Calculated properties

monoclinic Ag₂F₆HgLi₂ (space group No. 12) by hybrid DFT (HSE06) -> calculated band gap 2.52 eV
tetragonal Ge₂La₂Sn (space group No. 127) by hybrid DFT (HSE06) -> calculated band gap 0.00 eV
orthorhombic ordered NiGe₀.₅Si₀.₅ (space group No. 26) by hybrid DFT (HSE06) -> calculated band gap 0.00 eV
Na3Tb2DyS6 (space group C2/m) by hybrid DFT (HSE06) (remark: 4f levels left out) -> calculated band gap 3.18 eV